Computed values

1. CsCuThTe3 (space group Cmcm): r²SCAN shear modulus μ 13 GPa, Young's modulus of elasticity 32 GPa
2. cubic YPt4Zn (space group F-43m): GGA-PBEsol shear modulus μ 60 GPa, Young's modulus of elasticity 163 GPa
3. tetragonal HgTi2OTe2 (space group P4/mmm): r²SCAN shear modulus μ 20 GPa, Young's modulus of elasticity 48 GPa
4. monoclinic Na7CuGa8Si16O48 (space group C2): r²SCAN shear modulus μ 72 GPa, Young's modulus of elasticity 183 GPa
5. monoclinic Ti5Si3Te (space group C2/c): r²SCAN shear modulus μ 81 GPa, Young's modulus of elasticity 199 GPa
6. orthorhombic Ba4Cu3O6(CO3) (space group Imm2): r2SCAN+U shear modulus μ 40 GPa, Young's modulus of elasticity 105 GPa
7. tetragonal TlAgCd2Se4 (space group I-42m): r²SCAN shear modulus μ 13 GPa, Young's modulus of elasticity 37 GPa
8. Ca3CdO4 (space group P2/c): r²SCAN shear modulus μ 71 GPa, Young's modulus of elasticity 179 GPa
9. orthorhombic Fe5Pd (space group Cmmm): r²SCAN shear modulus μ 58 GPa, Young's modulus of elasticity 156 GPa
10. rhombohedral MgV2F12 (space group R-3): r2SCAN+U+rVV10 shear modulus μ 19 GPa, Young's modulus of elasticity 46 GPa
11. triclinic Zn3V5O15 (space group P-1): r2SCAN+U shear modulus μ 35 GPa, Young's modulus of elasticity 94 GPa
12. CoNi5 (space group P-6m2): r²SCAN shear modulus μ 96 GPa, Young's modulus of elasticity 251 GPa
13. orthorhombic Y2NiN (space group Cmcm): r²SCAN shear modulus μ 65 GPa, Young's modulus of elasticity 164 GPa
14. triclinic Li23Zr12N23 (space group P1): r²SCAN shear modulus μ 111 GPa, Young's modulus of elasticity 261 GPa
15. hexagonal AlNbO3 (space group P-62m): r²SCAN shear modulus μ 112 GPa, Young's modulus of elasticity 284 GPa
16. Sn2P2S6 (space group Pc): r2SCAN+rVV10 shear modulus μ 14 GPa, Young's modulus of elasticity 35 GPa